Formula, System, Method, Remark, Bader charge on Zr in the ground state [e], "QTAIM charge of Zr in the presence of the core hole, including the hole's charge [e]"
OH-terminated m-ZrO2(-111) (4.5 bridging OH nm⁻²), "surface Zr atom (bonded to 5 O, and to O of the adsorbate; 1.2 Å below the adsorbate-free surface's top heavy atom) beside intact adsorbed CF3COOH, coverage 0.75 × 10¹⁴ cm⁻²", r2SCAN on r2SCAN+rVV10 geometries, "at best metastable, as a reacted form is lower; a bond of the surface opens", 2.64, 2.68